Computed values

compound  symmetry  case  method  remark  conduction band minimum below the vacuum level [eV]
CaGaI3  C2/m  (110) surface, 19.4 Å film  HSEsol  -  2.63
TaZrN3(100)  Pnma, no. 62  t_film = 5.7 Å  r²SCAN  -  4.14
InAl2P2As  Cm  (010) surface, 6.0 Å film  HSE  -  4.70
Ga2InN2As(11-20)  P3m1, no. 156  t_film = 5.3 Å  optB88-vdW  -  4.60
CoSrSeO6(11-20)  P312, no. 149  t_film = 9.7 Å  GGA-PBEsol  doubtful  5.89
Ti2ScKO6(001)  C2/c, no. 15  t_film = 11.7 Å  HISS  -  1.75
In3P2As(100)  Pmn21, no. 31  t_film = 4.2 Å  HSE  -  3.34
Mg3S2Se(010)  Immm, no. 71  t_film = 5.3 Å  HISS  -  2.15
NbS2Br2  -  I dopant on a Br site (IBr) in a sheet, 1 of 12 replaced  r²SCAN  -  4.00
GaMoO3(010)  C2/c, no. 15  t_film = 9.1 Å  r²SCAN  not the ground state; doubtful: the cell's symmetry or starting geometry may have kept it from a lower structure  4.41
In2SnTeO8  Cmmm  (010) surface, 3.5 Å film  GGA-PBEsol  -  5.64
PtSnHfS6  P312, no. 149  two-dimensional structure, 4L  optB88-vdW  -  5.18
Rb2TeCl2Br4  I4/m  (101) surface, 6.1 Å film  r²SCAN+D4  -  3.67
ScOI  C2/m, no. 12  two-dimensional structure, 1 ML  LAK  -  3.51
Al4InP2As3(100)  Imm2, no. 44  t_film = 8.0 Å  GGA-PBEsol  -  4.31
wolframite-type MoMgO4(110)  -  t_film = 7.2 Å  GGA-PBEsol  -  4.46
Cs2N3Br  P4/mbm  (100) surface, 6.3 Å film  HSE  -  0.96
AgYSrSe3(100)  P21/m, no. 11  t_film = 8.0 Å  HSE  -  3.81
Pb5Se4Te  Immm  (010) surface, 9.3 Å film  r²SCAN  -  3.63
Ga2GeS(110)  I-42d, no. 122  t_film = 15.8 Å  HSE  -  3.71
Rb2NbO3F  I4mm  (100) surface, 6.0 Å film  r²SCAN+D3(BJ)  -  2.89
MgSr2Sb2(010)  Cmc21, no. 36  t_film = 8.8 Å  HSEsol  -  2.07
CaBi2S4  -  neutral Bi vacancy in a sheet, 28-atom cell  WC  doubtful  5.29
ZnO2  Pa-3  (110) surface, 8.6 Å film  r²SCAN  -  3.83